We ran HSE06 on the F_i–Au_Si center in diamond cubic silicon (charge 0, spin 1, about Cs symmetry, nucleus: Si with 4 Si at 2.34 to 2.36 Å, 3.74 Å from the atom with the most spin) (remark: the ground state is unsure) and found that its Voronoi atomic spin population ρ is 0.043 electrons, its l = 0 projected spin population in the atom's PAW sphere is 0.004 electrons, its spin-up minus spin-down p occupation in the atom's PAW sphere is 0.015 electrons and its d-projected spin magnetization within the atom's PAW sphere is 0.001 electrons.

When Va_Hf in zircon-type hafnium silicate (charge +2, spin 1, about C2 symmetry, nucleus: Hf with 8 O at 2.04 to 2.39 Å, 2.34 Å from the atom with the most spin, mean of 2 alike) is calculated with PBEsol on HSE06 geometries (remark: the state is in doubt), the Voronoi atomic spin population ρ is -0.009 electrons.

When Hf_Si in beta-silicon nitride (charge -1, spin 1/2, about Cs symmetry, nucleus: Si with 4 N at 1.67 to 1.74 Å, 3.24 Å from the atom with the most spin) is calculated with PBEsol on HSE06 geometries, the Voronoi atomic spin population ρ is 0.004 electrons.

We ran DD-PBE0 on HSE06 geometries on Ni_i in 4H-silicon carbide (4H polytype, charge +1, spin 1/2, about Cs symmetry, nucleus: Si with 4 C at 1.85 to 2.06 Å and 1 Ni at 2.22 Å, 2.22 Å from the atom with the most spin, mean of 2 alike) and found that its Voronoi atomic spin population ρ is 0.004 electrons.

We ran PBEsol on HSE06 geometries on Y_Si in alpha-quartz silica (P3221) (charge +1, spin 1, about C1 symmetry, nucleus: Si with 4 O at 1.60 to 1.66 Å, 1.66 Å from the atom with the most spin) (remark: a lower, rearranged state exists) and found that its Voronoi atomic spin population ρ is 0.000 electrons.

When Va_Ge in zinc-blende Si0.5Ge0.5 (an ordered alloy, charge -2, spin 1, about D2d symmetry, nucleus: Si with 4 Ge at 2.40 to 2.41 Å, 4.19 Å from the atom with the most spin, mean of 8 alike) is calculated with r²SCAN on HSE06 geometries (remark: a lower, rearranged state exists; the state is in doubt), the Voronoi atomic spin population ρ is 0.018 electrons.

We ran HSE06 on F on O's site in HfO2 (Pca21) (charge 0, spin 1/2, on the O site with 3 Hf at a mean 2.10 Å, about C1 symmetry, nucleus: Hf with 6 O at 2.06 to 2.38 Å and 1 F at 2.19 Å, with the most spin) (remark: this charge is never the stable one; the electron may be partly the host's own) and found that its Voronoi atomic spin population ρ is 0.276 electrons, its l = 0 projected spin population in the atom's PAW sphere is 0.002 electrons, its spin-up minus spin-down p occupation in the atom's PAW sphere is 0.003 electrons and its d-projected spin magnetization within the atom's PAW sphere is 0.242 electrons.

We ran DD-PBE0 on HSE06 geometries on interstitial Zr in monoclinic ZrO2 (P21/c) (charge +1, spin 1/2, about C1 symmetry, nucleus: Zr with 7 O at 2.13 to 2.44 Å and 2 Zr at 2.57 to 2.76 Å, part of the defect and with the most spin) and found that its Voronoi atomic spin population ρ is 0.337 electrons.

When a vacancy of In in zinc-blende InP (F-43m) (charge 0, spin 1/2, about Cs symmetry, nucleus: In with 4 P at 2.56 to 2.57 Å, 4.36 Å from the atom with the most spin, mean of 2 alike) is calculated with HSE06 (remark: a lower, rearranged state exists; the state is in doubt), the Voronoi atomic spin population ρ is 0.021 electrons, the l = 0 projected spin population in the atom's PAW sphere is 0.008 electrons, the spin-up minus spin-down p occupation in the atom's PAW sphere is 0.010 electrons and the d-projected spin magnetization within the atom's PAW sphere is 0.003 electrons.

When Ga_i in zinc-blende gallium phosphide (charge +2, spin 1/2, about Td symmetry, nucleus: P with 4 Ga at 2.33 to 2.37 Å, 4.57 Å from the atom with the most spin, mean of 12 alike) is calculated with r²SCAN on HSE06 geometries, the Voronoi atomic spin population ρ is 0.007 electrons.